crystal & symmetry & case & theory & remark & result \\
\hline
TiIrO4 & Cmmm & neutral O vacancy (next to 2 Ir and 1 Ti), 24-atom cell & PBE & - & density of states within about 0.4 eV of the Fermi energy 0.447 states/eV per atom \\
CuGaAl & F$\bar{4}$3m & - & r²SCAN+D4 & - & density of states within about 0.4 eV of the Fermi energy 0.262 states/eV per atom \\
Zr2AlC MAX phase & P63/mmc & - & r2SCAN & - & density of states within about 0.4 eV of the Fermi energy 0.342 states/eV per atom \\
BiRuO$_3$ & R3c & - & PBEsol & - & density of states within about 0.4 eV of the Fermi energy 0.661 states/eV per atom \\
CoNiSi$_4$ & R$\bar{3}$m & neutral Co-on-Ni antisite defect, 24-atom supercell & PBEsol & - & density of states within about 0.4 eV of the Fermi energy 0.230 states/eV per atom \\
Sn$_3$Ge & P$\bar{4}$m2 & - & rVV10 & - & density of states within about 0.4 eV of the Fermi energy 0.151 states/eV per atom; enthalpy of mixing ΔH$_{mix}$ with respect to pure Fd$\bar{3}$m germanium and Fd$\bar{3}$m tin 31.02 meV atom⁻¹ \\
NbSSe & Pm & Bi atom occupying a Nb lattice site (next to 2 S and 4 Se), 25% Bi substitution & r²SCAN+D3(BJ) & - & density of states within about 0.4 eV of the Fermi energy 0.407 states/eV per atom \\
TaVN$_2$ & P$\bar{6}$m2 & neutral vanadium monovacancy, 36-atom supercell & PBEsol & - & density of states within about 0.4 eV of the Fermi energy 0.285 states/eV per atom \\
Si$_2$CGe & Pmn2$_1$ & - & optB88-vdW & - & density of states within about 0.4 eV of the Fermi energy 0.171 states/eV per atom \\
Zr$_6$MnTe$_2$ & P31m & - & PBE & - & density of states within about 0.4 eV of the Fermi energy 0.849 states/eV per atom; spin polarisation near the Fermi level -7.50 %; largest local spin magnetic moment μ$_{spin}$ 1.474 μB \\
Fe$_6$AsP$_2$ & P$\bar{6}$ & - & PBEsol & - & density of states within about 0.4 eV of the Fermi energy 1.007 states/eV per atom; spin polarisation near the Fermi level -63.72 %; largest local spin magnetic moment μ$_{spin}$ 2.142 μB \\
FePt$_2$Ni & P4/mmm & - & LDA & - & density of states within about 0.4 eV of the Fermi energy 1.285 states/eV per atom; spin polarisation near the Fermi level -22.88 %; largest local spin magnetic moment μ$_{spin}$ 2.847 μB \\
Ta$_2$NbP$_3$ & C2 & Ti atom occupying a Ta lattice site (site 1 of 2), substituted fraction x = 1/10 & PBEsol & - & density of states within about 0.4 eV of the Fermi energy 0.289 states/eV per atom \\
NaLiPt$_4$ & F$\bar{4}$3m & Ag atom occupying a Na lattice site, substituted fraction x = 1/4 & PBE & - & density of states within about 0.4 eV of the Fermi energy 0.425 states/eV per atom \\
Ag$_5$Pb$_2$O$_6$ & P$\bar{3}$1m & In atom occupying a Pb lattice site, substituted fraction x = 1/4 & r2SCAN & - & density of states within about 0.4 eV of the Fermi energy 0.060 states/eV per atom \\
A15 Mo$_3$Ga & Pm$\bar{3}$n & Pb atom occupying a Ga lattice site, substituted fraction x = 1/8 & PBE & - & density of states within about 0.4 eV of the Fermi energy 0.489 states/eV per atom \\
Ti$_2$ZrNbO$_8$ & C222 & - & PBE & - & density of states within about 0.4 eV of the Fermi energy 0.351 states/eV per atom; spin polarisation near the Fermi level 39.80 %; largest local spin magnetic moment μ$_{spin}$ 0.239 μB \\
Ga3N2P & P63mc & C substituting for N (site 1 of 2), 25% C & LDA & - & density of states within about 0.4 eV of the Fermi energy 0.123 states/eV per atom \\
LaRu$_3$Si$_2$ & P6/mmm & Ca atom occupying a La lattice site, substituted fraction x = 1/6 & RPBE & doubtful: the cells may differ in a second way, such as a distortion that only some of them made, so their differences needn't come from the stated change & density of states within about 0.4 eV of the Fermi energy 0.859 states/eV per atom \\
NbWSe$_3$Te & P3m1 & I atom occupying a Se lattice site (site 2 of 3), substituted fraction x = 1/12 & optB88-vdW & doubtful: the average over energy may be far from the value at the Fermi level itself, and can even change the other way & density of states within about 0.4 eV of the Fermi energy 0.347 states/eV per atom \\
ZrTaB$_4$ & P6/mmm & - & rSCAN & - & density of states within about 0.4 eV of the Fermi energy 0.227 states/eV per atom \\
Ge$_3$C & P$\bar{6}$m2 & neutral Ge monovacancy (site 3 of 3), 32-atom supercell & LAK & - & density of states within about 0.4 eV of the Fermi energy 0.180 states/eV per atom \\
YSc2N3 & I4/mmm & Pb substituting for Sc, 1 in 10 & PBEsol & doubtful & density of states within about 0.4 eV of the Fermi energy 0.117 states/eV per atom \\
TiVO$_4$ & Pc & neutral Ti monovacancy, 36-atom supercell & PBE & - & density of states within about 0.4 eV of the Fermi energy 0.198 states/eV per atom; spin polarisation near the Fermi level 62.76 %; total spin magnetic moment of the cell 2 μB; largest local spin magnetic moment μ$_{spin}$ 0.576 μB \\
Nb$_2$TiC$_3$ & P$\bar{3}$m1 & N atom occupying a C lattice site (next to 6 Nb), 16.7% N substitution & LAK & - & density of states within about 0.4 eV of the Fermi energy 0.370 states/eV per atom \\
CaNi$_4$PbSi$_2$ & P$\bar{6}$m2 & - & PBE & - & density of states within about 0.4 eV of the Fermi energy 0.591 states/eV per atom \\
epsilon-AuSn$_2$ & - & neutral Sn-on-Au antisite defect, 24-atom supercell & LAK & - & density of states within about 0.4 eV of the Fermi energy 0.317 states/eV per atom \\
W$_6$CoIr & Pm$\bar{3}$ & - & PBE & - & density of states within about 0.4 eV of the Fermi energy 1.102 states/eV per atom; spin polarisation near the Fermi level -5.37 %; largest local spin magnetic moment μ$_{spin}$ 0.741 μB \\
Rh2Sn & Pnma & - & r2SCAN & - & density of states within about 0.4 eV of the Fermi energy 0.667 states/eV per atom \\
TiPtSe$_2$Te$_2$ & P$\bar{3}$m1 & Al atom occupying a Pt lattice site, substituted fraction x = 1/4 & rev-vdW-DF2 & - & density of states within about 0.4 eV of the Fermi energy 0.568 states/eV per atom; total spin magnetic moment of the cell 0.000 μB; largest local spin magnetic moment μ$_{spin}$ 0.000 μB \\
ZrTi3NbN5 & I4mm & - & revTPSS & - & density of states within about 0.4 eV of the Fermi energy 0.405 states/eV per atom \\
TaNb5N6 & P-6 & - & RPBE & doubtful & density of states within about 0.4 eV of the Fermi energy 0.143 states/eV per atom \\